1. tetragonal Nb$_{3}$W$_{5}$ (#123): DFT (PBEsol) ρ(300 K) 5.2 micro-ohm cm
2. Pt2InZn (Pmmm): DFT (PBEsol) ρ(300 K) 5.9 micro-ohm cm
3. CuSbTe (Pmn21), on the lattice of NiSbTe: r2SCAN meta-GGA ρ(300 K) 34.4 micro-ohm cm
4. orthorhombic NbTiMo$_{2}$ (#44): r2SCAN meta-GGA ρ(300 K) 14.6 micro-ohm cm
5. hexagonal Ni$_{2}$SnSb (#187): DFT (PBEsol) ρ(300 K) 7.6 micro-ohm cm
6. Zr2O (P-31m): r2SCAN meta-GGA ρ(300 K) 45.3 micro-ohm cm
7. tetragonal ordered Ba$_{0.5}$Ca$_{0.5}$ (#123): DFT (PBEsol) ρ(300 K) 65.6 micro-ohm cm
8. monoclinic Ni$_{2}$CuAl$_{5}$ (#6): r2SCAN meta-GGA ρ(300 K) 13.1 micro-ohm cm
9. cubic ordered Ta$_{0.5}$Nb$_{0.5}$W (#225): r2SCAN meta-GGA ρ(300 K) 6.3 micro-ohm cm
10. tetragonal TaRh$_{2}$Ru (#123), on the lattice of TaRh2Ni: r2SCAN meta-GGA ρ(300 K) 9.6 micro-ohm cm
11. rhombohedral Ti$_{4}$Pt (#166): DFT (PBEsol) ρ(300 K) 57.6 micro-ohm cm
12. trigonal V$_{6}$CO$_{2}$ (#162), on the lattice of Ti6CO2: r2SCAN meta-GGA (remark: doubtful) ρ(300 K) 137.6 micro-ohm cm
13. orthorhombic W$_{2}$Ru$_{3}$Ag$_{3}$ (#38): DFT (PBEsol) ρ(300 K) 51.3 micro-ohm cm
14. tetragonal AuNi$_{2}$In (#119): r2SCAN meta-GGA ρ(300 K) 8.5 micro-ohm cm
15. TiPdAu2 (Pmmn): DFT (PBEsol) ρ(300 K) 22.0 micro-ohm cm
16. tetragonal TaAu$_{3}$Al$_{2}$ (#123): r2SCAN meta-GGA ρ(300 K) 18.9 micro-ohm cm
17. ZrV3B4 (Pmm2): r2SCAN meta-GGA ρ(300 K) 23.7 micro-ohm cm
18. orthorhombic CuSbSe (#31): DFT (PBEsol) ρ(300 K) 36.8 micro-ohm cm
19. Li2PtSb (F-43m): r2SCAN meta-GGA ρ(300 K) 16.7 micro-ohm cm
20. tetragonal CaPdZnGa$_{2}$ (#119): r2SCAN meta-GGA ρ(300 K) 18.7 micro-ohm cm
21. tetragonal Pd$_{5}$Ag$_{2}$Cu (#139): DFT (PBEsol) ρ(300 K) 4.7 micro-ohm cm
22. WTa2Ru5 (Fmm2): DFT (PBEsol) ρ(300 K) 53.2 micro-ohm cm
23. AgZr6Sn (P-6m2): DFT (PBEsol) (remark: doubtful) ρ(300 K) 147.6 micro-ohm cm
24. VMoN (Imma): r2SCAN meta-GGA ρ(300 K) 39.6 micro-ohm cm
25. rhombohedral Ca$_{2}$Cu$_{3}$Sn (#166): DFT (PBEsol) ρ(300 K) 18.6 micro-ohm cm
26. rhombohedral BaPdInSn (#160): r2SCAN meta-GGA ρ(300 K) 36.9 micro-ohm cm
27. tetragonal ZnSc$_{3}$Ru$_{2}$ (#123): DFT (PBEsol) ρ(300 K) 11.8 micro-ohm cm
28. monoclinic TiWGe$_{2}$Si$_{2}$ (#5): r2SCAN meta-GGA ρ(300 K) 50.8 micro-ohm cm
29. tetragonal Ti$_{3}$Mo$_{2}$Rh (#123): DFT (PBEsol) ρ(300 K) 20.7 micro-ohm cm
30. trigonal BaCaMg$_{2}$In$_{2}$ (#164): r2SCAN meta-GGA ρ(300 K) 40.2 micro-ohm cm
31. cubic Ir$_{7}$Ga (#225): r2SCAN meta-GGA ρ(300 K) 9.2 micro-ohm cm
32. CaZrTiPt2 (I-4m2): DFT (PBEsol) ρ(300 K) 23.6 micro-ohm cm